Simulation summary

antipolar o-Hf₀.₅Zr₀.₅O₂ (Pbca) with 6.25% of cation sites occupied by Ba and 6.25% by W (no applied stress, one SQS realization with cell contents Hf₁₄Zr₁₄Ba₂W₂O₆₄) was studied in r²SCAN+rVV10, where its effective number of nearest neighbors of Ba equals 7.1, its mean bond length of barium atoms equals 2.504 Å, its effective number of nearest neighbors of Hf equals 6.6, its mean bond length of hafnium atoms equals 2.135 Å, its effective number of nearest neighbors of Zr equals 6.6 and its mean bond length of zirconium atoms equals 2.148 Å. perovskite CaTiO3 with 4 Ba for Ca and 4 Zr for Ti in 8 formula units (one quasi-random cell, stress-free, space group P1) was studied in r²SCAN+rVV10 (remark: not checked against measurements), where its effective number of neighbours coordinating barium equals 10.4, its maximum displacement of barium atoms from their ideal sites equals 0.18 Å, its avg. bond distance for Ti equals 1.934 Å, its shortest Ti–ligand distance equals 1.789 Å, its effective number of neighbours coordinating titanium equals 4.9 and its maximum displacement of titanium atoms from their ideal sites equals 0.29 Å.